Calculated properties

Formula & Space group & Method & Remark & top zone-centre optical mode [1/cm] \\
\hline
HgZn3S3Se & P3m1 & DFT (PBEsol) & doubtful: two programs disagree under PBEsol; without LO-TO splitting & 333 \\